Relaxed structures from a DFT study of Ni on Ga's site at the P core of the 30° Shockley partial in GaP (F-43m)

They can include metastable forms and reference structures, such as a clean host or a free molecule. Learned potentials proposed many of the starting structures, and made any amorphous part.

The defect in the dipole's cell (Ga287NiP288, charge -1, net moment 2 μB), relaxed in r2SCAN:
576
Lattice="20.6184 -18.908 0.9328 19.5518 18.908 -0.8187 0 0 15.4207" pbc="T T T"
P 12.015 9.044 -0.343
Ga 27.625 9.891 -0.256
P 16.531 5.892 -0.174
Ga 25.444 6.686 -0.191
P 18.737 9.031 -0.153
P 25.418 9.041 -0.191
Ga 14.26 9.823 -0.222
P 14.285 12.19 -0.196
P 21.07 2.743 -0.066
Ga 16.592 3.533 -0.111
Ga 23.288 3.534 -0.09
P 23.226 5.892 -0.141
Ga 18.763 6.672 -0.141
Ga 20.967 9.814 -0.145
P 20.966 12.174 -0.111
Ga 16.529 12.97 -0.123
Ga 23.191 12.953 -0.135
P 23.215 15.315 -0.065
Ga 14.614 0.38 0.05
Ga 21.178 0.384 0.045
P 16.593 15.332 -0.04
Ga 18.836 16.132 -0.014
P 12.465 -0.472 0.136
Ga 25.827 -2.744 0.229
Ga 12.432 -2.86 0.27
P 28.169 -6.671 0.388
Ni 10.269 -6.127 0.351
P 30.427 -3.447 0.389
Ga 30.408 -5.834 0.481
P 10.34 -3.907 0.458
P 8.121 -6.685 0.648
Ga 5.874 -2.802 0.697
Ga 32.695 -2.698 0.828
P 5.911 -0.42 0.827
Ga 3.766 0.419 0.932
P 39.646 -0.407 1.062
Ga 37.442 0.397 1.119
P 32.869 -0.352 1.229
P 4.062 2.77 1.156
Ga 6.334 3.533 1.221
P 6.387 5.899 1.319
Ga 33.163 3.613 1.44
P 33.198 5.961 1.473
Ga 8.64 6.659 1.499
P 9.222 -0.641 1.617
P 10.983 2.684 1.624
P 30.953 2.892 1.61
Ga 28.759 6.746 1.613
P 28.742 9.085 1.636
Ga 10.894 9.859 1.559
Ga 13.209 3.522 1.731
P 13.16 5.887 1.658
P 26.56 5.907 1.727
Ga 15.398 6.674 1.739
P 15.384 9.038 1.719
Ga 24.297 9.813 1.742
P 17.721 2.743 1.84
P 24.406 2.749 1.841
Ga 26.615 3.546 1.778
P 19.882 5.886 1.795
Ga 22.107 6.67 1.787
P 22.075 9.027 1.779
Ga 17.621 9.819 1.773
P 17.635 12.181 1.808
P 24.269 12.166 1.788
Ga 19.867 12.967 1.828
P 28.888 -0.388 1.884
Ga 24.534 0.39 1.937
Ga 19.945 3.528 1.85
P 19.919 15.329 1.907
Ga 22.149 16.125 1.889
P 15.645 -0.406 2.03
P 22.322 -0.403 1.973
Ga 11.303 0.354 1.987
Ga 17.854 0.387 1.989
P 18.012 -16.142 2.12
Ga 20.235 -15.344 2.089
P 20.232 -3.544 2.104
Ga 15.759 -2.768 2.125
Ga 22.455 -2.76 2.108
P 20.297 -12.983 2.162
Ga 15.861 -12.175 2.218
Ga 22.528 -12.198 2.174
P 15.864 -9.821 2.238
P 22.55 -9.835 2.2
Ga 24.786 -9.054 2.244
Ga 18.083 -9.043 2.198
P 18.064 -6.685 2.18
P 24.779 -6.69 2.218
Ga 13.536 -5.936 2.232
Ga 20.286 -5.903 2.168
P 13.56 -3.57 2.209
P 26.974 -3.535 2.198
Ga 29.205 -2.706 2.239
Ga 30.941 0.634 2.242
P 11.306 -6.663 2.273
Ga 27.014 -5.896 2.288
Ga 9.211 -2.952 2.27
P 29.28 -9.866 2.391
Ga 11.402 -9.005 2.353
P 31.534 -6.667 2.444
Ga 6.931 -5.975 2.522
P 6.975 -3.618 2.574
Ga 7.23 0.37 2.63
Ga 33.786 -5.91 2.654
P 33.84 -3.547 2.737
Ga 36.106 -2.776 2.829
P 2.736 -0.411 2.864
Ga 0.539 0.401 2.92
P 36.339 -0.417 3.029
Ga 34.146 0.367 3.125
P 7.503 2.698 3.135
P 34.248 2.758 3.324
Ga 32.091 6.743 3.415
Ga 9.78 3.438 3.476
Ga 29.887 3.704 3.549
P 9.775 5.831 3.458
P 29.857 6.025 3.54
P 12.015 9.042 3.513
Ga 12.012 6.661 3.561
Ga 14.257 9.827 3.635
Ga 27.633 9.844 3.579
P 14.348 2.737 3.701
P 27.728 2.761 3.699
Ga 16.584 3.526 3.748
P 16.526 5.887 3.683
P 23.229 5.891 3.712
Ga 18.76 6.67 3.715
Ga 25.447 6.686 3.659
P 18.738 9.031 3.703
P 25.416 9.041 3.66
Ga 20.968 9.817 3.711
P 14.277 12.195 3.663
P 20.97 12.179 3.749
Ga 16.521 12.971 3.738
Ga 23.194 12.967 3.726
Ga 27.802 0.379 3.827
P 21.073 2.743 3.787
Ga 23.288 3.532 3.763
P 16.576 15.333 3.826
P 23.257 15.333 3.789
Ga 18.816 16.129 3.847
P 19 -0.404 3.908
P 25.606 -0.403 3.904
Ga 14.468 0.384 3.928
Ga 21.207 0.386 3.89
P 21.335 -16.139 4.011
Ga 23.574 -15.343 4.023
P 16.894 -3.55 4.049
Ga 19.106 -2.763 4.022
P 12.228 -0.427 4.036
Ga 16.904 -15.345 4.064
P 16.961 -12.982 4.129
P 23.642 -12.982 4.104
Ga 19.183 -12.194 4.097
P 19.199 -9.832 4.123
Ga 21.425 -9.049 4.123
P 14.713 -6.693 4.145
P 21.411 -6.689 4.104
Ga 16.931 -5.909 4.101
Ga 23.641 -5.908 4.13
P 23.587 -3.549 4.058
Ga 12.43 -2.787 4.125
Ga 25.816 -2.754 4.092
Ga 25.885 -12.203 4.168
P 12.533 -9.822 4.247
P 25.917 -9.835 4.185
Ga 14.748 -9.043 4.176
P 28.173 -6.667 4.242
P 30.442 -3.443 4.239
Ga 28.16 -9.046 4.292
Ga 10.27 -5.923 4.261
Ga 30.414 -5.831 4.334
P 10.215 -3.525 4.32
P 8.055 -6.714 4.438
Ga 5.942 -2.796 4.539
P 6.19 -0.426 4.636
Ga 32.732 -2.73 4.67
Ga 31.01 0.63 4.723
Ga 3.946 0.392 4.753
P 39.582 -0.409 4.934
Ga 37.382 0.399 5.003
P 4.092 2.757 5.001
P 33.061 -0.409 5.073
Ga 6.351 3.525 5.059
P 6.396 5.894 5.162
Ga 33.184 3.619 5.273
P 33.204 5.966 5.324
Ga 8.645 6.66 5.347
P 30.989 2.875 5.427
Ga 10.894 9.862 5.413
P 10.942 2.668 5.505
P 13.149 5.873 5.518
Ga 28.755 6.745 5.493
P 28.741 9.085 5.499
Ga 13.192 3.503 5.597
Ga 26.607 3.548 5.615
P 19.885 5.887 5.648
P 26.555 5.908 5.582
Ga 15.392 6.667 5.595
Ga 22.11 6.67 5.639
P 15.381 9.032 5.573
P 22.078 9.028 5.634
Ga 17.62 9.815 5.627
Ga 24.301 9.808 5.598
P 24.288 12.164 5.638
P 29.066 -0.338 5.729
P 17.727 2.745 5.692
P 24.399 2.748 5.697
Ga 19.95 3.529 5.704
P 17.635 12.177 5.662
Ga 19.867 12.967 5.683
Ga 22.155 16.133 5.73
P 15.669 -0.408 5.827
P 22.3 -0.406 5.843
Ga 17.872 0.388 5.81
Ga 24.503 0.389 5.818
P 19.925 15.33 5.753
Ga 20.225 -15.342 5.947
P 17.998 -16.14 5.978
P 20.293 -12.981 6.018
Ga 22.523 -12.191 6.03
P 18.058 -6.684 6.033
Ga 20.282 -5.905 6.023
P 13.571 -3.571 6.036
P 20.228 -3.546 5.964
Ga 15.773 -2.769 5.966
Ga 22.45 -2.763 5.966
Ga 11.174 0.356 6.04
Ga 15.866 -12.175 6.071
P 15.866 -9.821 6.095
P 22.551 -9.829 6.054
Ga 18.085 -9.042 6.054
Ga 24.788 -9.047 6.101
P 24.787 -6.682 6.072
Ga 13.608 -5.932 6.085
Ga 27.025 -5.884 6.142
P 26.996 -3.517 6.05
Ga 29.234 -2.674 6.087
P 29.281 -9.866 6.244
Ga 11.42 -9.072 6.187
P 11.399 -6.728 6.17
P 31.531 -6.665 6.301
Ga 6.956 -5.977 6.389
Ga 9.162 -2.897 6.367
Ga 33.781 -5.907 6.52
P 6.951 -3.627 6.463
P 33.827 -3.543 6.616
Ga 36.089 -2.764 6.697
P 2.767 -0.402 6.654
Ga 0.564 0.402 6.727
Ga 7.086 0.403 6.687
P 36.269 -0.4 6.927
Ga 34.059 0.426 7.048
P 7.463 2.735 7.013
P 9.157 -0.603 7.063
P 34.235 2.792 7.19
Ga 9.757 3.461 7.347
P 9.766 5.846 7.317
Ga 32.09 6.733 7.275
Ga 29.894 3.599 7.385
P 29.873 5.956 7.389
Ga 12.009 6.666 7.417
P 12.014 9.045 7.367
Ga 27.627 9.833 7.443
P 27.71 2.777 7.545
P 16.533 5.896 7.537
Ga 25.443 6.676 7.519
P 25.413 9.032 7.517
Ga 14.26 9.824 7.489
P 14.285 12.19 7.516
Ga 27.88 0.424 7.621
P 14.372 2.74 7.555
P 21.07 2.742 7.645
Ga 16.597 3.538 7.6
Ga 23.287 3.532 7.621
P 23.224 5.889 7.569
Ga 18.766 6.674 7.57
P 18.74 9.034 7.558
Ga 20.97 9.815 7.566
P 20.971 12.175 7.603
Ga 16.528 12.971 7.59
Ga 23.197 12.957 7.58
P 23.215 15.318 7.646
P 25.666 -0.391 7.731
P 16.592 15.332 7.672
Ga 18.836 16.133 7.698
P 12.471 -0.447 7.849
P 18.964 -0.401 7.772
Ga 14.625 0.392 7.761
Ga 21.178 0.384 7.755
P 21.342 -16.139 7.856
Ga 16.903 -15.342 7.926
Ga 23.582 -15.345 7.866
P 16.883 -3.545 7.909
P 23.597 -3.543 7.911
Ga 19.098 -2.759 7.879
Ga 25.827 -2.745 7.939
P 16.961 -12.98 7.986
P 23.645 -12.983 7.951
Ga 19.183 -12.193 7.954
Ga 25.89 -12.212 8.017
P 19.202 -9.832 7.976
P 25.918 -9.841 8.039
Ga 14.747 -9.048 8.033
Ga 21.429 -9.047 7.978
P 14.723 -6.69 8.016
P 21.418 -6.687 7.954
Ga 16.94 -5.905 7.962
Ga 23.648 -5.903 7.982
Ga 12.493 -2.817 7.983
P 12.526 -9.822 8.117
Ga 28.16 -9.05 8.146
P 28.169 -6.67 8.098
P 30.426 -3.447 8.1
Ga 10.321 -6.064 8.15
Ga 30.408 -5.834 8.192
P 10.345 -3.747 8.165
P 8.072 -6.735 8.296
Ga 5.87 -2.796 8.405
Ga 32.695 -2.697 8.538
P 5.91 -0.416 8.538
Ga 3.763 0.42 8.643
P 39.645 -0.406 8.773
Ga 37.442 0.397 8.83
P 32.869 -0.351 8.939
P 4.061 2.771 8.867
Ga 6.331 3.539 8.931
P 6.386 5.903 9.03
Ga 33.164 3.61 9.151
P 33.2 5.958 9.186
Ga 8.64 6.66 9.21
P 9.217 -0.609 9.327
P 10.986 2.693 9.335
P 30.952 2.893 9.323
Ga 28.762 6.739 9.327
Ga 10.894 9.86 9.27
Ga 13.213 3.527 9.443
P 13.161 5.891 9.369
P 26.562 5.906 9.438
P 15.385 9.04 9.43
P 28.746 9.082 9.352
Ga 26.617 3.545 9.49
P 19.885 5.889 9.505
Ga 15.4 6.677 9.45
Ga 22.111 6.673 9.498
P 22.083 9.031 9.49
Ga 17.623 9.821 9.483
Ga 24.307 9.814 9.457
P 17.638 12.183 9.519
P 24.304 12.17 9.49
Ga 19.872 12.968 9.541
P 28.888 -0.387 9.595
Ga 24.535 0.391 9.648
P 17.724 2.746 9.551
P 24.407 2.749 9.552
Ga 19.948 3.531 9.561
P 19.921 15.33 9.618
Ga 22.15 16.127 9.602
P 15.65 -0.402 9.742
P 22.324 -0.402 9.683
Ga 11.307 0.367 9.705
Ga 17.859 0.39 9.7
P 18.011 -16.141 9.83
Ga 20.235 -15.344 9.799
P 20.234 -3.543 9.814
Ga 15.775 -2.763 9.84
Ga 22.457 -2.759 9.818
P 20.296 -12.983 9.872
Ga 15.864 -12.18 9.927
Ga 22.527 -12.198 9.884
P 15.87 -9.827 9.947
P 22.55 -9.835 9.91
Ga 18.089 -9.044 9.907
P 18.077 -6.686 9.882
P 24.778 -6.69 9.928
Ga 20.295 -5.903 9.873
P 13.573 -3.565 9.928
P 26.973 -3.535 9.909
Ga 24.785 -9.054 9.955
Ga 13.615 -5.927 9.96
Ga 27.014 -5.896 9.999
Ga 9.199 -2.9 10.028
Ga 29.205 -2.706 9.95
Ga 30.941 0.635 9.954
P 29.279 -9.865 10.102
Ga 11.425 -9.069 10.08
P 11.408 -6.724 10.099
P 31.532 -6.666 10.154
Ga 6.975 -5.965 10.252
P 6.979 -3.611 10.281
Ga 7.22 0.383 10.344
Ga 33.785 -5.909 10.365
P 33.839 -3.547 10.447
Ga 36.105 -2.775 10.54
P 2.736 -0.41 10.576
Ga 0.539 0.402 10.631
P 36.339 -0.416 10.74
Ga 34.146 0.368 10.837
P 7.501 2.706 10.846
P 34.248 2.758 11.036
Ga 32.097 6.737 11.136
Ga 9.781 3.44 11.19
P 9.775 5.832 11.169
P 12.015 9.042 11.224
Ga 29.887 3.709 11.263
P 29.858 6.031 11.258
Ga 12.012 6.662 11.272
Ga 14.257 9.828 11.345
Ga 27.644 9.848 11.306
P 14.35 2.74 11.412
P 27.729 2.763 11.411
P 16.528 5.889 11.393
P 23.233 5.894 11.423
Ga 18.762 6.672 11.426
Ga 25.451 6.69 11.373
P 18.742 9.033 11.412
P 25.424 9.046 11.374
Ga 20.973 9.819 11.421
P 14.277 12.196 11.372
Ga 16.521 12.971 11.448
Ga 23.218 12.966 11.437
Ga 27.802 0.38 11.538
P 21.076 2.746 11.498
Ga 16.586 3.528 11.459
Ga 23.291 3.535 11.474
P 20.987 12.181 11.456
P 16.576 15.333 11.536
P 23.263 15.333 11.498
P 19.004 -0.401 11.62
P 25.606 -0.402 11.615
Ga 14.471 0.387 11.641
Ga 21.21 0.389 11.601
Ga 18.817 16.13 11.558
P 21.334 -16.138 11.721
Ga 23.573 -15.342 11.734
Ga 19.113 -2.759 11.733
P 12.232 -0.424 11.748
Ga 16.904 -15.345 11.775
P 16.961 -12.981 11.841
P 23.642 -12.981 11.815
Ga 19.183 -12.194 11.808
P 19.199 -9.832 11.834
Ga 21.426 -9.048 11.834
P 21.412 -6.688 11.815
Ga 16.967 -5.907 11.81
Ga 23.642 -5.908 11.841
P 16.903 -3.548 11.763
P 23.588 -3.548 11.769
Ga 25.817 -2.753 11.803
Ga 25.885 -12.202 11.881
P 25.916 -9.834 11.897
Ga 14.76 -9.048 11.886
P 14.766 -6.697 11.857
P 30.441 -3.443 11.95
Ga 12.441 -2.782 11.851
P 12.546 -9.832 11.98
Ga 28.16 -9.046 12.003
P 28.171 -6.667 11.952
Ga 30.413 -5.831 12.044
P 10.227 -3.52 12.042
Ga 10.302 -5.916 12.051
P 8.082 -6.71 12.169
Ga 5.948 -2.799 12.261
P 6.191 -0.428 12.347
Ga 32.732 -2.729 12.381
Ga 31.01 0.631 12.435
Ga 3.947 0.392 12.465
P 39.581 -0.408 12.645
Ga 37.382 0.4 12.713
P 4.092 2.757 12.712
P 33.061 -0.409 12.784
Ga 6.351 3.524 12.774
P 6.396 5.894 12.874
Ga 33.185 3.618 12.987
P 33.206 5.964 13.044
P 30.989 2.876 13.138
Ga 8.645 6.66 13.059
Ga 10.894 9.862 13.124
P 10.941 2.663 13.215
P 13.149 5.871 13.228
Ga 28.759 6.769 13.21
P 28.752 9.111 13.226
Ga 13.19 3.5 13.308
Ga 26.609 3.556 13.326
P 26.562 5.917 13.295
Ga 15.391 6.666 13.305
P 15.381 9.031 13.282
P 22.08 9.029 13.344
Ga 17.62 9.815 13.336
Ga 24.304 9.812 13.314
P 29.066 -0.337 13.44
P 17.729 2.747 13.403
P 24.402 2.752 13.408
Ga 19.951 3.531 13.414
P 19.887 5.889 13.359
Ga 22.112 6.672 13.351
P 17.638 12.177 13.368
P 24.304 12.164 13.352
Ga 19.871 12.966 13.388
Ga 22.157 16.131 13.441
P 15.672 -0.406 13.538
Ga 17.874 0.391 13.521
Ga 24.504 0.392 13.528
P 19.927 15.329 13.461
P 22.302 -0.404 13.554
P 17.998 -16.14 13.69
Ga 20.224 -15.342 13.658
P 20.292 -12.98 13.729
Ga 22.523 -12.19 13.741
Ga 20.286 -5.904 13.738
P 20.23 -3.544 13.677
Ga 15.772 -2.766 13.68
Ga 22.451 -2.761 13.678
Ga 15.867 -12.173 13.784
P 15.868 -9.819 13.811
P 22.55 -9.829 13.766
Ga 18.086 -9.041 13.767
Ga 24.787 -9.047 13.812
P 18.066 -6.683 13.753
P 24.786 -6.682 13.784
Ga 13.631 -5.934 13.774
P 13.578 -3.571 13.753
P 26.996 -3.517 13.761
Ga 29.234 -2.674 13.798
Ga 11.171 0.348 13.758
Ga 11.428 -9.013 13.908
P 11.445 -6.674 13.939
Ga 27.024 -5.884 13.853
P 29.281 -9.866 13.954
P 31.53 -6.665 14.011
Ga 9.186 -2.938 14.123
Ga 6.987 -5.985 14.154
Ga 33.781 -5.907 14.229
P 6.957 -3.633 14.177
P 33.827 -3.543 14.326
Ga 36.089 -2.764 14.407
P 2.768 -0.404 14.365
Ga 0.565 0.402 14.437
Ga 7.096 0.389 14.4
P 36.27 -0.4 14.637
P 7.466 2.726 14.724
P 9.163 -0.629 14.775
Ga 34.059 0.426 14.759
P 34.236 2.79 14.902
P 9.766 5.843 15.027
Ga 32.087 6.749 14.988
Ga 9.758 3.457 15.058
Ga 29.893 3.605 15.095
P 29.874 5.961 15.099
Ga 12.009 6.664 15.127
Ga 27.88 0.426 15.331
P 14.368 2.731 15.265
P 27.71 2.779 15.255
P 25.666 -0.39 15.441
P 18.964 -0.4 15.483
P 21.342 -16.139 15.567
Ga 16.903 -15.341 15.637
Ga 23.582 -15.346 15.577
P 16.882 -3.544 15.621
P 23.597 -3.542 15.622
Ga 19.096 -2.759 15.59
P 16.961 -12.978 15.699
P 23.645 -12.984 15.662
Ga 19.182 -12.192 15.666
Ga 25.89 -12.213 15.729
P 19.201 -9.831 15.69
P 25.918 -9.841 15.75
Ga 14.739 -9.036 15.745
Ga 21.428 -9.047 15.691
P 14.716 -6.683 15.731
P 21.416 -6.686 15.671
Ga 16.93 -5.906 15.679
Ga 23.646 -5.903 15.695
P 12.52 -9.808 15.832
Ga 28.159 -9.05 15.856
